{"compound": "Pca2₁ ZrO2 with 6.25% Ca on cation sites, compensated by vacancies on 3.12% of O sites", "system": "+2% biaxially strained (001) film, disorder represented by a single Zr30Ca2O62 SQS, concerted polarization flip via Pbcm as the oxygens pass between cations from one side of their plane to the other", "method": "r2SCAN+rVV10", "remark": "this method missed its lab check; the polar phase is strongly distorted; real films switch at far lower fields", "intrinsic coercive field from the path's steepest slope (forward) [MV/cm]": 15.0, "intrinsic coercive field from the path's steepest slope (backward) [MV/cm]": 16.9}